crystal & symmetry & case & theory & density of states within about 0.2 eV of the Fermi energy [states/eV per atom] \\
\hline
Hf2SeTe3 & P3m1 & with the lattice vectors of Mo2SeTe3 & PBE+D3(BJ) & 0.804 \\